DFT-HSE06 run on monoclinic BiCaS2Br(010) surface (C2/m, No. 12), film thickness 4.0 Å finished: electron affinity = 3.37 eV
optB88-vdW run on Mg2Si3O8 (C2/m), (110) surface, 14.2 Å film finished: electron affinity = 3.40 eV
DFT-PBEsol run on V2CuF12, 2D sheet finished: electron affinity = 7.30 eV
HISS run on Sc2PBi (R-3m), (11-20) surface, 3.8 Å film (remark: doubtful: this k-mesh is coarse for a metal) finished: electron affinity = 3.69 eV
DFT-r2SCAN run on Cs2BeO2 (C2/m), (010) surface, 11.7 Å film finished: electron affinity = 0.66 eV
rVV10 run on monoclinic GeSiS3 (P21/c, No. 14), 2D sheet, 1-layer-thick film finished: electron affinity = 3.69 eV
DFT-HSE06 run on monoclinic BeCsCl3(110) surface (C2/m, No. 12), film thickness 7.0 Å finished: electron affinity = 0.97 eV
DFT-HSE06 run on TiSiO4 (P-421m), (100) surface, 10.9 Å film finished: electron affinity = 5.16 eV
PBEsol+D3(BJ) run on monoclinic BiSb2GaTe6 (Cm, No. 8), 2D sheet, 1-layer-thick film finished: electron affinity = 4.40 eV
DFT-r2SCAN run on Cu2HfSe2Te (C2/m), (110) surface, 11.5 Å film finished: electron affinity = 4.44 eV
DFT (LDA) run on monoclinic Ge4SSe2Te (Pm, No. 6), 2D sheet, 1-layer-thick film finished: electron affinity = 3.64 eV
HISS run on InGa5TeSe5, neutral In-on-Ga antisite (site 1 of 5) in a sheet, 36-atom cell (remark: doubtful) finished: electron affinity = 3.52 eV
DFT-PBEsol run on monoclinic Ga2MgGeO6(110) surface (C2/c, No. 15), film thickness 12.9 Å finished: electron affinity = 5.18 eV
r2SCAN+SOC run on Sr2ZnPBi (P21/m), (010) surface, 8.9 Å film finished: electron affinity = 3.00 eV
DFT-HSE06 run on trigonal BiLa3Se2(10-10) surface (P-3m1, No. 164), film thickness 3.8 Å (remark: doubtful) finished: electron affinity = 3.67 eV
optPBE-vdW run on rhombohedral LuCa2SbO6(11-20) surface (R-3, No. 148), film thickness 8.6 Å finished: electron affinity = 3.69 eV
N12 run on ZrTiI4, sheet finished: electron affinity = 3.53 eV
HLE17 run on Rb2SiH5F (I4mm), (100) surface, 8.6 Å film finished: electron affinity = 1.85 eV
GAM run on orthorhombic PbO(001) surface (P212121, No. 19), film thickness 13.0 Å finished: electron affinity = 2.61 eV
MS-PBEl run on monoclinic Ge2Si3(110) surface (C2/c, No. 15), H-terminated 4.7 Å slab finished: electron affinity = 2.47 eV
r2SCAN+rVV10 run on InSbSe, point defect Pb_{Sb} (site 2 of 2) in a sheet, sublattice concentration 1/12 (remark: doubtful) finished: electron affinity = 4.82 eV
DFT-PBEsol run on In4NP3, (11-20) thin film, about 10 Å thick, with arsenic in place of the outermost phosphorus finished: electron affinity = 4.46 eV
DFT-PBEsol run on rhombohedral HgMgI2(11-20) surface (R-3m, No. 166), film thickness 10.2 Å finished: electron affinity = 3.39 eV
DFT-PBEsol run on Mo2S2SeTe, 2D sheet (remark: doubtful) finished: electron affinity = 3.60 eV